Relaxed structures from a DFT study of the reaction SiH3CH3* → CH3* + SiH3* on Si-terminated CoSi2(111) precovered with 3.4 acac per nm²

They can include metastable forms and reference structures, such as a clean host or a free molecule. Learned potentials proposed many of the starting structures, and made any amorphous part.

A slab (C25Co48H35O10Si96), relaxed in rev-vdW-DF2 with the first 72 atoms held:
214
Lattice="13.1029 0 0 -6.5515 11.3475 0 0 0 30" pbc="T T F"
Si 4.368 0 6
Si 10.919 0 6
Si 1.092 1.891 6
Si 7.643 1.891 6
Si -2.184 3.783 6
Si 4.368 3.783 6
Si 1.092 5.674 6
Si 7.643 5.674 6
Si -2.184 7.565 6
Si 4.368 7.565 6
Si -5.46 9.456 6
Si 1.092 9.456 6
Co 2.184 0 6.772
Co 8.735 0 6.772
Co -1.092 1.891 6.772
Co 5.46 1.891 6.772
Co 2.184 3.783 6.772
Co 8.735 3.783 6.772
Co -1.092 5.674 6.772
Co 5.459 5.674 6.772
Co -4.368 7.565 6.772
Co 2.184 7.565 6.772
Co -1.092 9.456 6.772
Co 5.459 9.456 6.772
Si 0 0 7.544
Si 6.551 0 7.544
Si 3.276 1.891 7.544
Si 9.827 1.891 7.544
Si 0 3.783 7.544
Si 6.551 3.783 7.544
Si -3.276 5.674 7.544
Si 3.276 5.674 7.544
Si 0 7.565 7.544
Si 6.551 7.565 7.544
Si -3.276 9.456 7.544
Si 3.276 9.456 7.544
Si 2.184 0 9.088
Si 8.735 0 9.088
Si -1.092 1.891 9.088
Si 5.46 1.891 9.088
Si 2.184 3.783 9.088
Si 8.735 3.783 9.088
Si -1.092 5.674 9.088
Si 5.459 5.674 9.088
Si -4.368 7.565 9.088
Si 2.184 7.565 9.088
Si -1.092 9.456 9.088
Si 5.459 9.456 9.088
Co 0 0 9.861
Co 6.551 0 9.861
Co 3.276 1.891 9.861
Co 9.827 1.891 9.861
Co 0 3.783 9.861
Co 6.551 3.783 9.861
Co -3.276 5.674 9.861
Co 3.276 5.674 9.861
Co 0 7.565 9.861
Co 6.551 7.565 9.861
Co -3.276 9.456 9.861
Co 3.276 9.456 9.861
Si 4.368 0 10.633
Si 10.919 0 10.633
Si 1.092 1.891 10.633
Si 7.643 1.891 10.633
Si -2.184 3.783 10.633
Si 4.368 3.783 10.633
Si 1.092 5.674 10.633
Si 7.643 5.674 10.633
Si -2.184 7.565 10.633
Si 4.368 7.565 10.633
Si -5.46 9.456 10.633
Si 1.092 9.456 10.633
Si 6.574 0.031 12.132
Si 3.289 1.925 12.136
Si 9.83 1.888 12.137
Si 6.549 3.785 12.147
Si -3.269 5.699 12.149
Si 3.273 5.668 12.142
Si -0.007 7.556 12.134
Si -3.281 9.45 12.131
Si 3.299 9.477 12.136
Si 6.545 11.339 12.134
Si 0.011 3.814 12.152
Si 6.568 7.58 12.154
Co 4.392 0.043 12.972
Co 10.937 0.019 13.043
Co 1.099 1.919 12.958
Co 7.671 1.921 13.021
Co -2.172 3.805 12.961
Co 4.373 3.808 13.043
Co 7.651 5.691 12.993
Co 4.388 7.581 12.992
Co -5.446 9.472 13.046
Co 1.115 9.487 12.978
Co 1.094 5.691 13.057
Co -2.184 7.58 13.051
Si 2.194 0.024 13.472
Si -1.091 1.908 13.522
Si 8.746 3.797 13.548
Si 2.198 7.582 13.491
Si -1.083 9.484 13.456
Si 8.74 0.005 13.56
Si 5.474 1.901 13.562
Si 2.186 3.768 13.596
Si -1.11 5.667 13.608
Si 5.468 5.675 13.562
Si 8.727 7.557 13.61
Si 5.456 9.455 13.578
Si 0.714 1.268 15.197
Si 10.574 3.182 15.215
Si 3.986 6.905 15.232
Si 0.685 8.804 15.184
Si -2.579 10.72 15.195
Si 7.289 1.242 15.291
Si 4.011 3.108 15.302
Si 0.724 4.978 15.282
Si 7.296 5.035 15.258
Si -2.574 6.907 15.32
Si 7.233 8.798 15.291
Si 3.973 10.69 15.302
Co -1.514 8.802 15.516
Co 1.774 6.884 15.577
Co -4.786 10.686 15.553
Co 5.1 1.198 15.685
Co 11.612 1.24 15.664
Co 8.399 3.125 15.706
Co 5.085 4.997 15.722
Co 5.038 8.784 15.732
Co 1.773 10.654 15.686
Co 1.829 3.085 15.785
Co -1.444 5.033 15.817
Co 8.344 6.93 15.815
Si -0.361 6.961 16.503
Si -3.626 8.87 16.538
Si 6.225 10.744 16.535
Si 2.898 1.136 16.576
Si 9.438 1.163 16.61
Si -0.367 3.11 16.551
Si 6.231 3.074 16.586
Si 2.848 5.058 16.561
Si 9.464 5.068 16.64
Si 6.155 6.896 16.553
Si 2.781 8.722 16.567
Si -0.427 10.598 16.59
H 10.279 3.124 17.832
H 4.847 9.171 17.887
H 4.051 3.304 17.999
O -0.286 7.677 18.054
O -3.373 9.411 18.156
O 3.049 0.908 18.28
O 2.647 5.314 18.348
O -0.436 10.466 18.303
O 6.329 10.993 18.308
O 9.426 0.927 18.42
O 6.492 3.002 18.395
O 9.623 5.375 18.441
O 2.573 8.616 18.355
C 9.967 3.133 18.876
C 4.394 3.88 18.858
C 4.609 9.562 18.89
C 5.708 3.64 19.236
C 3.571 4.942 19.209
C 5.47 10.589 19.229
C 9.543 1.888 19.314
C 9.735 4.426 19.344
C -0.408 7.624 19.347
C 3.348 9.133 19.287
C 2.48 0.656 19.438
H 8.27 7.583 19.388
C -3.888 9.488 19.362
H 1.161 2.319 19.523
H -0.946 5.562 19.492
C -0.609 10.126 19.551
H 0.755 5.896 19.729
C -0.253 6.277 19.969
C -4.165 8.189 20.03
C -4.167 10.714 19.972
H -3.224 7.618 20.108
C -0.597 8.814 20.057
H 6.486 0.736 20.186
C 1.941 1.85 20.156
H 4.304 6.691 20.187
H 4.763 0.379 20.337
H 12.007 1.105 20.264
H 2.73 2.61 20.28
H 6.493 5.243 20.417
C 3.683 5.805 20.421
C 12.062 0.028 20.494
C 6.364 4.148 20.477
C -0.778 11.297 20.47
H 7.355 3.701 20.563
C 2.73 9.192 20.644
H 1.901 9.916 20.649
C 9.117 1.532 20.704
H 2.684 6.171 20.691
H 9.054 0.446 20.8
C 9.628 4.875 20.766
H 8.118 1.937 20.926
H 8.748 5.513 20.917
H 2.266 8.224 20.881
H -2.595 5.488 21.016
H -4.61 8.315 21.027
H -4.557 10.65 20.99
H 6.473 11.201 20.997
H 1.517 1.596 21.135
H -0.401 6.29 21.058
H -0.704 8.725 21.139
H 4.704 11.098 21.179
H 4.12 5.284 21.278
H 5.778 3.924 21.38
H 3.46 9.443 21.423
H 9.815 1.921 21.459
H 9.597 4.031 21.464
H -0.652 11.025 21.527
